- monoclinic HfTi5C3 in C2/m, neutral missing carbon atom (VC) (site 2 of 4), 36 atoms per supercell, pure elements as reference: DFT-r2SCAN formation enthalpy 2.71 eV
- rhombohedral cadmium sulfide in R3m, neutral oxygen interstitial (O_i), supercell size: 40 atoms, chemical potential limit: S-rich: DFT-r2SCAN formation enthalpy 0.23 eV